{"compound": "Ca4N4SeS", "space_group": "#5", "method": "DFT (PBEsol)", "E_f [eV per atom]": -1.2}
{"compound": "CuPbSb", "space_group": "#198", "method": "DFT (PBEsol)", "mean density of states in a window of roughly ±0.4 eV centred on EF [states/eV per atom]": 0.528, "maximum phonon frequency at Γ (simulation cell) [cm⁻¹]": 188.8}